Calculated properties

When ZrS$_{2}$ [P-3m1, No. 164] is calculated with DFT (PBE), the theoretical smallest direct gap is 1.405 eV.